Computed values

Within optB88-vdW, the (010) facet of CoNi$_5$ in No. 65 (10.4 Å thick film) is found to have a net moment of 0.84 μB per atom.

Within r2SCANh, the Ni$_\text{Cd}$ defect in cinnabar-phase CdTe (site fraction 1/12) is found to have a net spin moment of the cell of 2 μB and a largest spin moment on one atom of 1.429 μB.

Within r2SCAN+D3(BJ), a sheet of ScTeI in Pmmn (2 layers) is found to have a hole mass (harmonic mean over directions) of 0.252 m_e.

Within r²SCAN, Nb4Cu3 in Cmmm is found to have a density of states within about 0.4 eV of the Fermi level of 0.850 states/eV per atom.

Within HSE03, the (11$\bar{2}$0) facet of Ta$_3$NbC$_2$N$_2$ in No. 187 (6.0 Å thick film) is found to have a density of states within about 0.2 eV of the Fermi level of 0.492 states/eV per atom.

The Ge$_\text{Ga}$ defect in ZnGaAsS in No. 160 (site fraction 1/13) was studied in PET-MAD-S 1.6+D3(BJ) (machine-learned potential), where its substitution energy equals 1.23 eV.

Within GGA-PBEsol, LaY3In2 in Pmc21 is found to have a lattice constant a of 5.381 Å, a lattice constant b of 9.412 Å, a lattice constant c of 6.661 Å, a density of 6.255 g/cm³, a mean distance to the nearest neighbour of 3.169 Å and a shortest distance between two atoms of 3.055 Å.

The neutral C$_\text{Zn}$ defect in Nb$_4$AuZnC$_2$ in No. 187 (simulation box of 32 atoms) was studied in r2SCAN+SOC, where its density of states within about 0.4 eV of the Fermi level equals 0.432 states/eV per atom.

Within r²SCAN, CoGaGe in Pnma is found to have a density of states within about 0.4 eV of the Fermi level of 0.558 states/eV per atom.

Within r²SCAN, Ge2Si in I41/amd is found to have a lattice constant a of 3.952 Å and a lattice constant c of 16.73 Å.

A neutral As vacancy (site 2 of 2) in InGa7P6As2 in Cm (32-atom cell) was studied in HSE, where its computed widest gap near the Fermi level equals 0.504 eV and its computed gap between filled and empty levels equals 0.000 eV.

Within r²SCAN, the (010) facet of ZrSnO$_4$ in No. 15 (10.6 Å thick film) is found to have an ionization potential of 8.08 eV.